DFT results

When Co$_3$IrY$_2$ (R$\bar{3}$m) is calculated with DFT (LDA), the density of states within about 0.2 eV of the Fermi level is 1.270 states/eV per atom, the spin polarisation near the Fermi level is -41.28 % and the largest spin moment on one atom is 1.119 μB.
We ran DFT (r2SCAN) on Hf$_3$InO (Cmcm) (+1.5% biaxial strain parallel to (001)) and found that its density of states within about 0.2 eV of the Fermi level is 0.453 states/eV per atom, its energy relative to the unstrained cell is 6.043 meV/atom and its mean in-plane stress, positive in tension is 3.552 GPa.
When La2CoPtC (P4/mmm) (on the lattice of La2CoAuC) is calculated with hybrid DFT (HSE06), the density of states within about 0.2 eV of the Fermi level is 0.447 states/eV per atom, the spin polarisation near the Fermi level is -29.33 % and the largest spin moment on one atom is 1.671 μB.
We ran WC on HfNiAl (P-62m) (-3.6% uniaxial strain along [1-100]) and found that its density of states within about 0.2 eV of the Fermi level is 0.524 states/eV per atom.
When ZrTaSe2Te2 (P-3m1) (at 1 GPa) is calculated with HSE06+D3(BJ), the density of states within about 0.2 eV of the Fermi level is 0.372 states/eV per atom.
We ran hybrid DFT (HSE06) on Ag$_3$Au$_2$In$_2$Ni (Amm2) and found that its density of states within about 0.2 eV of the Fermi level is 0.295 states/eV per atom.
When Ag$_2$AlCuSe$_4$ (I$\bar{4}$) is calculated with DFT-PBEsol, the density of states within about 0.2 eV of the Fermi level is 0.720 states/eV per atom.
When GaIr$_7$ (Fm$\bar{3}$m) is calculated with DFT-PBEsol (remark: doubtful), the density of states within about 0.2 eV of the Fermi level is 0.801 states/eV per atom.
When In$_3$Te$_4$ (R$\bar{3}$m) is calculated with optB86b-vdW, the density of states within about 0.2 eV of the Fermi level is 0.212 states/eV per atom.
When Ca$_3$Pt$_4$Y (I4/mmm) (-1.5% strain applied along the [001] axis) is calculated with optB88-vdW, the density of states within about 0.2 eV of the Fermi level is 0.307 states/eV per atom.
When Ga$_2$PdPt$_3$Y$_2$ (P3m1) is calculated with HISS, the density of states within about 0.2 eV of the Fermi level is 0.391 states/eV per atom.
We ran DFT-PBEsol on Cr$_3$Ga$_2$ (P4/mbm) (remark: not the ground state) and found that its density of states within about 0.2 eV of the Fermi level is 1.128 states/eV per atom, its spin polarisation near the Fermi level is 35.28 % and its largest spin moment on one atom is 0.843 μB.
We ran WC on TiFe4In (F-43m) (+2.4% biaxial strain in the (111) plane) (remark: doubtful) and found that its density of states within about 0.2 eV of the Fermi level is 0.698 states/eV per atom, its spin polarisation near the Fermi level is 7.43 % and its largest spin moment on one atom is 1.810 μB.
When MgCuS2 (P3m1) is calculated with SCAN+rVV10, the density of states within about 0.2 eV of the Fermi level is 0.620 states/eV per atom and the mean Fermi velocity is 2.983 10⁵ m/s.
We ran r2SCAN+rVV10 on CoCuRu$_2$ (P4/mmm) and found that its density of states within about 0.2 eV of the Fermi level is 1.182 states/eV per atom, its mean Fermi velocity is 3.318 10⁵ m/s, its spin polarisation near the Fermi level is 14.57 % and its largest spin moment on one atom is 1.424 μB.
When Fe$_5$GaSi$_2$ (I4/mmm) is calculated with PBEsol+SOC, the density of states within about 0.2 eV of the Fermi level is 0.467 states/eV per atom, the largest spin moment on one atom is 2.287 μB and the largest orbital moment on one atom, in size is 0.046 μB.